carbon (C) (Fd-3m), Tc at a substitutional site (TcC), charge 0, spin 1/2, about D2d symmetry, nucleus: C with 4 C at 1.53 to 1.55 Å, 4.38 Å from the atom with the most spin, mean of 4 alike by hybrid DFT (HSE06) => principal ¹³C hyperfine value (smallest in size) 0.73 MHz, principal ¹³C hyperfine value (middle in size) 0.80 MHz, principal ¹³C hyperfine value (largest in size) 1.46 MHz, core-polarization part of the isotropic ¹³C hyperfine coupling 0.00 MHz
4H-SiC (P63mc), Ca on Si's site, 4H polytype, charge -1, spin 1/2, on the quasi-cubic site of Si, about Cs symmetry, nucleus: C with 4 Si at 1.87 to 1.89 Å, 2.91 Å from the atom with the most spin, mean of 2 alike by hybrid DFT (HSE06) => principal ¹³C hyperfine value (smallest in size) 1.68 MHz, principal ¹³C hyperfine value (middle in size) 1.94 MHz, principal ¹³C hyperfine value (largest in size) 6.91 MHz, core-polarization part of the isotropic ¹³C hyperfine coupling -1.31 MHz